Computed values

| Crystal | Case | Functional | Remark | Lower bound on the imaginary frequency of the transition state [1/cm] |
|---|---|---|---|---|
| α-cristobalite SiO2(101) with 4.9 single silanols per nm² | reaction O-H* + SiH3(NEt2) → O-SiH3* + HNEt2 (first ligand exchange), 1.63 nm² cell | r²SCAN+rVV10 | so low a frequency is only rough | 91 |